Simulation summary

* WMoSe2Te2 (Cm, No. 8): MS2 effective mass of electrons 0.56 m₀
* Y3Sc2InN6 (Cmmm, No. 65): GAM effective mass of electrons 0.24 m₀
* Sc2CF2 (P-3m1, No. 164): vdW-DF3-opt1 effective mass of electrons 0.59 m₀
* CoRh3As4P4 (P1, No. 1): r2SCAN effective mass of electrons 1.03 m₀